First-principles data

Task: estimate the PBEsol at r2SCAN's lattice result for the Li–B complex (Li(i)–B(Si)) in α-quartz O2Si (charge 0, C1 but nearly C2 symmetry, local vibrational mode: the 3rd highest of 4, in a phonon gap) (remark: its lab check passed, but had no case like this).
Answer: ω_harm 924 1/cm

Q: What does RPBE at r2SCAN's lattice give for Sb on Si's site next to interstitial N in diamond cubic Si (Fd-3m) (charge +1, Cs symmetry, local vibrational mode: the highest of 2)?
A: The harmonic vibrational frequency (64-site supercell, single k-point) is 903 1/cm.